First-principles data

| formula | system | functional | remark | total spin magnetic moment of the cell [μ_B] |
|---|---|---|---|---|
| B2 NiMn | Pb_Ni center, 1 of 16 replaced | DFT-PBEsol | doubtful | 66.41 |